Simulation summary

Compound	Space group	Functional	Result
Ag2Al2Te3Se	C2	r2SCAN+rVV10	Ag 4d orbital occupancy per atom 9.9; DOS-weighted average of E − E_VBM over occupied Ag 4d states -3.55 eV; Al 3p orbital occupancy per atom 1.8; Te 5s orbital occupancy per atom 1.7; DOS-weighted average of E − E_VBM over occupied Te 5s states -11.22 eV; Te 5p orbital occupancy per atom 4.6
monoclinic PbLiCsS2	C2/m, #12	r2SCAN+rVV10	Cs 5p orbital occupancy per atom 5.9; DOS-weighted average of E − E_VBM over occupied Cs 5p states -8.26 eV; Pb 6s orbital occupancy per atom 1.8; DOS-weighted average of E − E_VBM over occupied Pb 6s states -6.95 eV; Pb 6p orbital occupancy per atom 1.8; S 3p orbital occupancy per atom 5.0
orthorhombic AuBaSb2	Cmcm, #63	r2SCAN+rVV10	Sb 5p orbital occupancy per atom 3.9; mean energy of the filled antimony 5p states measured from the Fermi level -2.98 eV
monoclinic AlInAu6Sr2	C2/m, #12	r²SCAN	Au 5d orbital occupancy per atom 9.7; mean energy of the filled gold 5d states measured from the Fermi level -4.73 eV; In 5s orbital occupancy per atom 1.5; mean energy of the filled indium 5s states measured from the Fermi level -5.94 eV; In 5p orbital occupancy per atom 2.7; mean energy of the filled indium 5p states measured from the Fermi level -2.96 eV